DFT results

Al3Ni2 (P-3m1), Fe_Al center, most stable of the symmetry-inequivalent sites, chemical-potential limits from the pure elements or the onset of spontaneous vacancies, other compounds neglected by DFT-r2SCAN (remark: not checked against measurements) → solution energy (Ni-rich, Fe from bulk Fe) 0.59 eV, solution energy (Al-rich, Fe from bulk Fe) 1.66 eV
NiSi2 (nickel disilicide) (Fm-3m), Cr_Ni center, chemical-potential range limited by precipitation of the pure elements or by vacancies forming spontaneously, without other compounds as competing phases by DFT-r2SCAN (remark: not checked against measurements) → solution energy (Ni-rich, Cr from bulk Cr) -0.02 eV, solution energy (Si-rich, Cr from bulk Cr) -0.36 eV
Mo2C (dimolybdenum carbide) (Pbcn), Re_i center by PBEsol on r2SCAN geometries (remark: not checked against measurements; it pushes an atom of Mo off its site) → solution energy (against bulk Re) 6.14 eV
RuSi (ruthenium monosilicide) (Pm-3m), Ta_Si center, chemical-potential range limited by precipitation of the pure elements or by vacancies forming spontaneously, without other compounds as competing phases by PBEsol on r2SCAN geometries (remark: not checked against measurements; may not be converged with the cell's size) → solution energy (Ru-rich, Ta from bulk Ta) 0.20 eV, solution energy (Si-rich, Ta from bulk Ta) 1.12 eV
ZrB2 (zirconium diboride) (P6/mmm), Be_B center by DFT-r2SCAN (remark: not checked against measurements; may not be converged with the cell's size) → solution energy (against bulk Be and bulk B) 0.85 eV
TiSi2 (titanium disilicide) (Fddd), vanadium at an interstitial site by DFT-r2SCAN (remark: not checked against measurements) → solution energy (against bulk V) 2.44 eV
TiC (titanium carbide) (Fm-3m), Cr_Ti center by PBEsol on r2SCAN geometries (remark: not checked against measurements) → solution energy (against bulk Cr and bulk Ti) 2.08 eV
NbAl3 (I4/mmm), Mg on Al's site, the lowest of the inequivalent sites by optB86b-vdW on r2SCAN geometries (remark: not checked against measurements) → solution energy (against bulk Mg and bulk Al) 0.81 eV
NbSi2 (niobium disilicide) (P6_222), Re_Nb center by optB86b-vdW on r2SCAN geometries (remark: not checked against measurements) → solution energy (against bulk Re and bulk Nb) 0.93 eV
RuAl (ruthenium aluminide) (Pm-3m), Ir_Ru center by PBEsol on r2SCAN geometries (remark: not checked against measurements) → solution energy (against bulk Ir and bulk Ru) -0.85 eV
Sn atom dissolved interstitially in amorphous Si2N2O, net charge +2, Fermi energy at midgap, cell average over ground-state sites by HSE06 on r2SCAN geometries (remark: not checked against measurements; a learned potential made the glass; the guest binds to a flaw of the glass in some cells) → solution energy (against a free Sn atom) -0.32 eV
interstitial Mo in a-SiCN:H with 21 at.% H, net charge +3, Fermi energy at midgap, cell average over ground-state sites by r2SCAN+rVV10 on r2SCAN geometries (remark: not checked against measurements; the glass is a bond-switching model; the guest binds to a flaw of the glass in some cells; the glass settled further in some cells) → solution energy (against bulk Mo) 4.44 eV, solution energy (against a free Mo atom) -1.55 eV
W (tungsten) (Pm-3n), Br_i center, energetically preferred site, Br with 5 neighboring W, referenced to Br2 gas by DFT-r2SCAN (remark: not checked against measurements) → solution energy (without zero-point energy) 9.20 eV, solution energy (with zero-point energy) 9.25 eV
AlOs (Pm-3m), Ta_Os center by RPBE on r2SCAN geometries (remark: not checked against measurements) → solution energy (against bulk Ta and bulk Os) 0.36 eV
an extra Ru atom in amorphous Sc2O3, charge +1, Fermi level at mid-gap, mean over cells' lowest sites by r2SCAN+rVV10 on r2SCAN geometries (remark: not checked against measurements; a learned potential made the glass) → solution energy (against bulk Ru) 2.60 eV, solution energy (against a free Ru atom) -4.07 eV
an extra Nb atom in amorphous Ru80P20, relaxed from the largest voids, mean over sites by RPBE on r2SCAN geometries (remark: not checked against measurements; a learned potential made the glass) → solution energy (against bulk Nb) -0.35 eV
MoP (molybdenum phosphide) (P-6m2), Rh_Mo center by PBEsol on r2SCAN geometries (remark: not checked against measurements) → solution energy (against bulk Rh and bulk Mo) 1.19 eV
glassy HfAl2O5, one triplet O2 molecule, most stable site in a single supercell, center 2.04 Å from the nearest unperturbed host atom, shortest guest–host distance d(O–O) = 2.21 Å by r2SCAN on r2SCAN+rVV10 geometries (remark: not checked against measurements; a learned potential made the glass; bonds of the glass change; the search can miss sites where the gas takes an electron or reacts; the gas is partly an ion, which semilocal DFT favours; some of the gas's spin passes to the glass) → solution energy (from the free gas, negative if bound) 1.88 eV
Mo atom dissolved interstitially in amorphous Al2SiO5, net charge +2, Fermi energy at midgap, cell average over ground-state sites by r2SCAN+rVV10 on r2SCAN geometries (remark: not checked against measurements; a learned potential made the glass) → solution energy (against bulk Mo) 2.34 eV, solution energy (against a free Mo atom) -3.65 eV
TiB2 (titanium diboride) (P6/mmm), Nb_i center by optB86b-vdW on r2SCAN geometries (remark: not checked against measurements; may not be converged with the cell's size; it pushes an atom of Ti off its site) → solution energy (against bulk Nb) 11.18 eV
an extra In atom in amorphous Ru37Ta37N26, relaxed from the largest voids, mean over sites by RPBE on r2SCAN geometries (remark: not checked against measurements; a learned potential made the glass) → solution energy (against bulk In) 1.90 eV
WSi2 (tungsten disilicide) (I4/mmm), V_Si–P complex, P adjacent to 5 W and 9 Si, including the cost of creating the vacancy, PH3 as P source with H2 as by-product, elemental reservoir for the removed Si by r2SCAN+rVV10 on rescaled r2SCAN geometries (remark: not checked against measurements; vacancy energies converge slowly with the cell's size in this crystal) → solution energy (without zero-point energy) 0.30 eV, solution energy (with zero-point energy from r2SCAN) 0.11 eV
RuO2 (P42/mnm), Ar trapped at a vacancy of O, Ar next to 3 Ru and 9 O, including the vacancy's formation, Ar taken from Ar gas, removed O referred to the pure element by r2SCAN+rVV10 on rescaled r2SCAN geometries (remark: not checked against measurements; run without spin, though r2SCAN would give the crystal moments) → solution energy (without zero-point energy) 7.01 eV, solution energy (with zero-point energy from r2SCAN) 7.06 eV
V2AlC (vanadium aluminum carbide) (P6_3/mmc), Li_Al center by PBEsol on r2SCAN geometries (remark: not checked against measurements) → solution energy (against bulk Li and bulk Al) 1.33 eV
MoN (Pnma), Fe on N's site, rich limits set by the pure elements or spontaneous vacancies, ignoring other compounds by optB86b-vdW on r2SCAN geometries (remark: not checked against measurements; the perfect host can distort, which makes this less sure) → solution energy (Mo-rich, Fe from bulk Fe) 3.73 eV, solution energy (N-rich, Fe from bulk Fe) 4.80 eV
AuAl2 (Fm-3m), S trapped at a vacancy of Au, S next to 8 Al, including the vacancy's formation, S taken from S2 gas, removed Au referred to the pure element by r2SCAN+rVV10 on rescaled r2SCAN geometries (remark: not checked against measurements) → solution energy (without zero-point energy) 0.55 eV, solution energy (with zero-point energy from r2SCAN) 0.54 eV
Ti2N (dititanium nitride) (P4_2/mnm), Sb_N center by RPBE on r2SCAN geometries (remark: not checked against measurements) → solution energy (against bulk Sb and N2) 8.11 eV
Co atom dissolved interstitially in amorphous GeSe, net charge -1, Fermi energy at midgap, cell average over ground-state sites by HSE06 on r2SCAN geometries (remark: not checked against measurements; a learned potential made the glass) → solution energy (against a free Co atom) -3.45 eV
N5Ta4 (I4/m), V_Ta–F complex, F adjacent to 2 Ta and 3 N, including the cost of creating the Ta vacancy, relative to gas-phase F2 and pure tantalum by r2SCAN+rVV10 on rescaled r2SCAN geometries (remark: not checked against measurements) → solution energy (without zero-point energy) 1.04 eV, solution energy (with zero-point energy from r2SCAN) 1.08 eV
Ti3SiC2 (titanium silicon carbide) (P6_3/mmc), Na_Si center by DFT-r2SCAN (remark: not checked against measurements) → solution energy (against bulk Na and bulk Si) 2.75 eV
N6Ta5 (P6_3/mcm), Pd_Ta center, lowest-energy inequivalent site by DFT-r2SCAN (remark: not checked against measurements; the ideal crystal is unstable in this method) → solution energy (against bulk Pd and bulk Ta) 3.17 eV
Mo3Si (trimolybdenum silicide) (Pm-3n), Nb_Mo center by DFT-r2SCAN (remark: not checked against measurements) → solution energy (against bulk Nb and bulk Mo) -0.38 eV